Computed values

monoclinic Cd₃Mg₂S₃Te₂ in Cm, neutral interstitial hydrogen atom, 30-atom cell, μi = μi(pure element) / vdW-DF3-opt2 (remark: doubtful: it includes the strain energy of another functional's geometry) / E_form 0.87 eV
orthorhombic Sr₃GeSe₄ in Pmn2₁, neutral strontium vacancy (site 1 of 2), 32-atom cell, μi = μi(pure element) / SevenNet-0 (machine-learned potential) / E_form 4.19 eV
Mg3Pt3In2 in P63/mcm, neutral B interstitial, 32-atom cell, from the pure elements / PBEsol / E_form 0.74 eV
monoclinic Zn₃CdMg₃O₇ in Cm, neutral zinc vacancy (site 2 of 3), 28-atom cell, μi = μi(pure element) / HSE06 (remark: doubtful: it includes the strain energy of another functional's geometry) / E_form 6.68 eV